Computed values

Q: What does DFT-r2SCAN give for Ta4Os (space group I4/m)?
A: The E_f is -0.28 eV atom⁻¹.

Q: What does r2SCAN+rVV10 give for K4MnNb2Te8 (space group P-1)?
A: The E_f is -0.77 eV atom⁻¹.